Computed values

SiH₂I₂ on O-precovered Mo(110) (half monolayer, threefold hollows, 2×1 periodicity), undissociated, 0.89 molecules/nm²; rev-vdW-DF2 (remark: at best metastable, as a reacted form is lower in r2SCAN+rVV10); shortest bond length between an I atom of the adsorbate and an Mo atom of the surface 3.07 angstrom